Computed values

Task: estimate the HISS result for the Vac_Si-Vac_O associate in quartz (silica) (P3221, No. 154) (net spin moment: 1 μB for charge +1, 0 μB for charge 0) (remark: one charge is never the lowest (negative U); such values missed their lab check).
Answer: FWHM at 0 K of the luminescence from electron capture by a centre of charge +1 0.77 eV